{"compound": "scandium trialuminide (Al3Sc)", "space_group": "No. 221", "system": "interstitial B atom", "method": "DFT (r2SCAN)", "remark": "not checked against measurements", "formation energy relative to that of B's most stable site (extreme Al-rich limit, where a native defect costs no energy) [eV]": 0.00, "formation energy relative to that of B's most stable site (extreme Sc-rich limit, where a native defect costs no energy) [eV]": 0.00, "formation energy relative to that of B's most stable site (chemical potentials midway between their two extremes) [eV]": 0.00}
{"compound": "moly disilicide (MoSi2)", "space_group": "No. 139", "system": "Si-site B", "method": "DFT (PBEsol)", "remark": "not checked against measurements", "formation energy relative to that of B's most stable site (extreme Mo-rich limit, where a native defect costs no energy) [eV]": 0.00, "formation energy relative to that of B's most stable site (extreme Si-rich limit, where a native defect costs no energy) [eV]": 0.70, "formation energy relative to that of B's most stable site (chemical potentials midway between their two extremes) [eV]": 0.00}
{"compound": "copper dialuminide (CuAl2)", "space_group": "No. 140", "system": "Cu-site B", "method": "RPBE", "remark": "not checked against measurements", "formation energy relative to that of B's most stable site (extreme Cu-rich limit, where a native defect costs no energy) [eV]": 0.72, "formation energy relative to that of B's most stable site (extreme Al-rich limit, where a native defect costs no energy) [eV]": 0.00, "formation energy relative to that of B's most stable site (chemical potentials midway between their two extremes) [eV]": 0.35}
{"compound": "elemental ruthenium (Ru)", "space_group": "No. 194", "system": "substitutional B", "method": "DFT (PBEsol)", "remark": "not checked against measurements", "formation energy relative to that of B's most stable site [eV]": 0.94}
{"compound": "nickel monoaluminide (NiAl)", "space_group": "No. 221", "system": "Ni-site B", "method": "DFT (PBEsol)", "remark": "not checked against measurements", "formation energy relative to that of B's most stable site (extreme Ni-rich limit, where a native defect costs no energy) [eV]": 1.71, "formation energy relative to that of B's most stable site (extreme Al-rich limit, where a native defect costs no energy) [eV]": 0.00, "formation energy relative to that of B's most stable site (chemical potentials midway between their two extremes) [eV]": 0.71}
{"compound": "TiSi2", "space_group": "Fddd", "system": "B on Si's site, with a the shortest axis and c the longest", "method": "DFT (r2SCAN)", "remark": "not checked against measurements", "formation energy relative to that of B's most stable site (extreme Ti-rich limit, where a native defect costs no energy) [eV]": 0.38, "formation energy relative to that of B's most stable site (extreme Si-rich limit, where a native defect costs no energy) [eV]": 2.21, "formation energy relative to that of B's most stable site (chemical potentials midway between their two extremes) [eV]": 1.29}
{"compound": "titanium monosilicide (TiSi)", "space_group": "No. 62", "system": "interstitial B atom", "method": "DFT (r2SCAN)", "remark": "not checked against measurements", "formation energy relative to that of B's most stable site (extreme Ti-rich limit, where a native defect costs no energy) [eV]": 2.99, "formation energy relative to that of B's most stable site (extreme Si-rich limit, where a native defect costs no energy) [eV]": 0.41, "formation energy relative to that of B's most stable site (chemical potentials midway between their two extremes) [eV]": 1.24}
{"compound": "NiSi2", "space_group": "Fm-3m", "system": "B on Ni's site", "method": "DFT (r2SCAN)", "remark": "not checked against measurements; the real crystal may never be dilute in its defects", "formation energy relative to that of B's most stable site (extreme Ni-rich limit, where a native defect costs no energy) [eV]": 1.12, "formation energy relative to that of B's most stable site (extreme Si-rich limit, where a native defect costs no energy) [eV]": 0.00, "formation energy relative to that of B's most stable site (chemical potentials midway between their two extremes) [eV]": 0.00}